{"compound": "WSeS", "system": "sheet", "method": "PBE", "remark": "doubtful: it includes the strain energy of another functional's geometry", "ΔE_mix vs. isostructural 2D WSe2 and 2D WS2 [meV per atom]": -2.078}